Simulation summary

We ran r2SCAN on NASICON-type silver titanium phosphate and found that its n-type DOS effective mass is 16 m_0, its 300 K effective density of conduction-band states N$_{C}$ is 1.7e+21 per cm³, its energy separation between the two lowest conduction bands is 0.00 eV, its hole effective mass is 3.8 m_0, its effective hole mass for density of states calculations is 6.6 m_0 and its N$_{V}$ (300 K) is 4.3e+20 per cm³.
When monoclinic MnN$_{2}$F$_{4}$ (C2/m, No. 12) is calculated with r2SCAN+U+rVV10, the computed smallest direct band-gap energy E$_{g}$,dir is 1.78 eV.
When CaPt2Si4 (Pnma) is calculated with r2SCAN, the mean imaginary dielectric constant ε₂ due to interband transitions at wavelengths of 800 to 2500 nm is 26.
We ran r2SCAN on Sc3MgFe2 (P4/mmm) and found that its elastic tensor component C$_{11}$ is 126 GPa, its elastic tensor component C$_{12}$ is 49.8 GPa, its elastic tensor component C$_{13}$ is 39.7 GPa, its elastic tensor component C$_{33}$ is 90.5 GPa, its elastic tensor component C$_{44}$ is 44.2 GPa and its elastic tensor component C$_{66}$ is 49.6 GPa.